DFT results

With HISS, we obtain for the (110) facet of Ta-Mn compound TaMn in Pm3̄m, #221 (film 10.7 angstroms in thickness) (remark: doubtful) an electron work function of 4.9 eV.

Calculations on CaMgAg5 in I-4m2 with PET-OMat-S (machine-learned potential) yield a Voigt–Reuss–Hill shear modulus of 17.73 GPa, a VRH Young's modulus of 48.62 GPa, a C11 of 86.00 GPa, a C12 of 62.67 GPa, a C13 of 40.41 GPa and a C33 of 105.2 GPa.

Calculations on Sn_{Ti} in gamma-TiAl (1-in-16 replacement) with PET-MAD-S 1.6 (machine-learned potential) yield a ΔE_sub of 1.0 eV.

With r2SCAN, we obtain for V_{P}⁰ (site 2 of 4) in B₇P₄AsSb₂ in Cm, #8 (simulation box of 28 atoms) (remark: doubtful: the cell, or its vacuum, may be too small for this result) a computed widest DOS gap near the Fermi level EF of 0.287 eV.

With r2SCAN, we obtain for V_{Ni}⁰ (12-fold site) in Y-Ni-Zn compound YNi₃Zn₂ in Cmmm, #65 (simulation box of 36 atoms) an average displacement of first-nearest-neighbor atoms away from the defect site of -0.003 Å and a maximum atomic displacement in the host lattice of 0.097 Å.

With HSEsol, we obtain for the (100) facet of Fe-Pt-Ni compound Fe₂PtNi in I4̄m2, #119 (film 7.3 angstroms in thickness) an electron work function of 4.4 eV.

With r²SCAN+SOC, we obtain for a neutral C vacancy (site 3 of 4) in Ta7NbC8 in P2/m (32-atom cell, from the pure elements) a formation enthalpy of 0.7 eV.

Calculations on Ba₂SeH₂ in P3̄m1, #164 with BLYP (remark: without LO-TO splitting) yield a maximum zone-center phonon frequency (no LO-TO splitting) of 737 cm-1.

Calculations on the Ca-Hg-Sn compound Ca₂HgSn in Fm3̄m, #225 with HSE06 yield a computed direct band gap of 0.250 eV.

With r2SCAN, we obtain for the silver copper aluminum sulfide AgCuAl₂S₄ in I4̄2m, #121 a computed energy band gap of 1.8 eV.

With SevenNet-l3i5 (machine-learned potential), we obtain for Pb substituting for In (site 1 of 8) in In4P3Sb in P1 (1 in 16) a ΔE_sub of 0.7 eV.

With HSE06+SOC, we obtain for V_{Se}⁰ (next to 3 Mo) in a sheet of niobium molybdenum selenide NbMo₂Se₆ (simulation box of 27 atoms) (remark: doubtful) a computed widest DOS gap near the Fermi level EF of 0.510 eV and a computed electronic gap between occupied and empty levels of 0.510 eV.